Crystal, Space group, System, Theory, Result
Sr2NbTiO6, P4/mmm, +4.5% biaxial strain in the (001) plane, r2SCAN meta-GGA, calculated band gap 0.0 eV
HfVMoC2, R3m, -, PET-OMAD-S (machine-learned potential), lowest optical phonon at the zone centre (negative if imaginary) 99.20 cm⁻¹